First-principles data

Cd4SSeTe2 in I-42m / r2SCAN / hole effective mass (harmonic mean over directions) 0.233 m0
Hg$_3$Cd$_3$S$_2$Se$_4$ in P1 / HSE06 / hole effective mass (harmonic mean over directions) 0.179 m0 / mixing energy relative to Cd$_3$SSe$_2$ and Hg$_3$SSe$_2$ in the Cc structure -4.603 meV atom⁻¹
Tl$_3$YAc$_2$Te$_6$ in C2/m / r2SCAN / hole effective mass (harmonic mean over directions) 0.272 m0 / mixing energy relative to AcTlTe$_2$ and YTlTe$_2$ in the R$\bar{3}$m structure 9.305 meV atom⁻¹
Ag2MgSiTe4 in I-4, tetragonal / PBEsol / hole effective mass (harmonic mean over directions) 0.250 m0 / VRH shear modulus G 14.12 GPa / VRH-averaged elastic modulus E 38.43 GPa / elastic stiffness constant C$_{11}$ 58.21 GPa / elastic stiffness constant C$_{12}$ 39.08 GPa
Ca2Cu4Te3Se in Cm / PBEsol / hole effective mass (harmonic mean over directions) 0.206 m0
B4P2AsSb in R3m / OFR2 / hole effective mass (harmonic mean over directions) 0.295 m0
SrNaSb in F$\bar{4}$3m / optB88-vdW (remark: doubtful) / hole effective mass (harmonic mean over directions) 4.141 m0
CaPS$_2$Br in C2/m / rev-vdW-DF2 / hole effective mass (harmonic mean over directions) 1.959 m0